Computed values

MgZnSe2 (P-4m2), indium-on-magnesium substitution, 1 of 8 replaced
functional: MACE-MPA-0 (machine-learned potential)
substitutional energy: 1.7 eV

PtPdSi2 (Pmn21)
functional: PET-MAD-S 1.6 (machine-learned potential)
volume per atom: 15 Å³ per atom

cesium tetrabromoaluminate (Pnma)
functional: HSE06@PBE
calculated min. direct gap: 5.414 eV

Ta3Nb2CrN6 (P3)
functional: DFT (PBEsol)
magnetic moment per atom: 0.1 μ_B/atom

(11-20) AlGaN2 surface (P3m1), 4.8-Å-thick slab
functional: HSE06@PBE
conduction band minimum below the vacuum level: 3.6 eV

cubic ruthenium ditelluride
functional: DFT (PBEsol)
lattice constant a: 6.361 angstrom
observed: a = 6.36 Å (C2 (pyrite type))

(0 0 1) MnP-type iridium monosilicide surface (Pnma), 12.6-Å-thick slab
functional: PET-OMat-S (machine-learned potential)
surface energy per unit area: 1.9 J/m2

(1 0 0) cobalt monoboride surface (Pnma), 10.2-Å-thick slab
functional: DFT (LDA)
workfunction: 4.7 eV

Pt2CdSn (P-6m2), (11-20) surface, 4.1 Å film
functional: DFT (LDA)
remark: doubtful
DOS near EF (about ±0.2 eV): 0.563 states/eV per atom

platinum disulfide, aluminum-on-platinum substitution in a sheet, with 25% aluminum
functional: revTPSS
remark: doubtful: the moment doesn't fit the electron count, so bands are partly filled on this k-mesh
net μ_spin per cell: 0.844 μB
largest on-site spin moment: 0.074 μB

zinc-blende GaBi (F-43m), (110) surface, 6.7 Å film
functional: PET-MAD-S 1.6 (machine-learned potential)
surface energy per unit area: 0.4 J/m2

Cd6TeSSe4 (Cm)
functional: PBEsol+D3
average electron effective mass: 0.05 m0